Calculations on interstitial carbon (C_{i}) diffusion in titanium monosilicide (TiSi) (space group Pnma) (at the highest saddle for diffusion along [010], C next to 2 Ti and 2 Si) with r2SCAN meta-GGA yield a net Bader charge of carbon of -2.00 e and a volume of the C atom's Bader basin of 13.0 Å^3. With LC-ωPBE-D3(BJ)/SMD//B3LYP-D4 with no outer waters, we obtain for the aqueous equilibrium [Cu(C3H2O4)(H2O)2]⁻ + C3H2O4²⁻ ⇌ [Cu(C3H2O4)2(H2O)]³⁻ + H2O (ligand, in any protonation state: malonate) (remark: the same calculation in ωB97M-V/SMD missed its lab check; the method's mean absolute error on like measurements is 8.8 log units) a log10 of the association constant at 25 °C of 3.8. With harmonic transition-state theory on r2SCAN+rVV10//rev-vdW-DF2, we obtain for the reaction CH3CH2CH2CH* → CH3CH2CH2C* + H* on Al-terminated θ-CuAl2(001) (remark: the same calculation in rev-vdW-DF2 missed its lab check on barriers; the surface itself rearranges) a log10 of the forward rate constant in s⁻¹ at 200 °C of -1.9, a log10 of the forward rate constant in s⁻¹ at 300 °C of 0.8, a log10 of the forward rate constant in s⁻¹ at 400 °C of 2.7 and a log10 of the backward rate constant in site⁻¹ s⁻¹ at 300 °C and unit coverages of 4.6. With DD-PBE0, we obtain for a-InGaZnO4 with interstitial O (at a site where it rests at charge 0 as a peroxide ion, with O bonded to Ga at 1.91 Å, In at 2.13 Å, and O bonded to In at 2.19 Å, In at 2.33 Å) (remark: a learned potential made the glass; not checked against measurements, and a related check on crystals missed; one site in one model; includes a lasting rearrangement of the glass) a (2-/0) transition level below the conduction band of 1.41 eV and a (2-/0) transition level above the valence band of 2.11 eV. With ωB97M-V//ωB97X-D3(BJ), we obtain for the electron-induced heterolytic dissociation SiH2(AsH3) → SiH2⁻ + AsH3⁺ in the gas phase (remark: not checked against measurements) a thermodynamic threshold energy at 0 K of 9.45 eV. With scalar-relativistic r2SCAN, we obtain for an isolated pair of neutral C and Nb atoms (lowest electronic state found, the interaction energy over the bare nuclei's repulsion) (remark: not checked against measurements) a φ(r = 0.125 Å) of 0.400, a φ(r = 0.15 Å) of 0.347, a φ(r = 0.2 Å) of 0.271, a φ(r = 0.25 Å) of 0.219, a φ(r = 0.3 Å) of 0.175 and a φ(r = 0.35 Å) of 0.139. With r2SCAN+rVV10, we obtain for a (10-10)-cut slab of B4 (wurtzite, P63mc) ZnO with 6 cationic layers and vacuum on both sides (2×1 cell, with 1 × (O replaced by 2 Cl) on each face per 34 Å² cell) (remark: not checked against measurements) a cation layer 1–2 spacing (surface layer = 1, avg. of both sides) of 2.834 Å, a cation layer 2–3 spacing (surface layer = 1, avg. of both sides) of 2.800 Å and a cation layer 3–4 spacing (surface layer = 1, avg. of both sides) of 2.801 Å. With PBEsol in Quantum ESPRESSO on r2SCAN+rVV10 geometries, we obtain for a shorted capacitor of wurtzite ZnO (0001) between Pt(111) electrodes (8 cation planes thick, fcc Pt strained to fit the film, abrupt single-domain model) (remark: the same calculation in HSE06 missed its lab check; carriers spilled into the film in r2SCAN+rVV10, so barriers and fields reflect a pinned band edge, not the interface) an electron Schottky barrier height with polarization pointing away from the interface of -0.38 eV, a φBn at the interface where P points from the film into the electrode of 0.21 eV, a hole SBH at the interface on the tail side of the polarization vector of 1.15 eV and a hole barrier height for polarization directed toward the interface of 0.56 eV.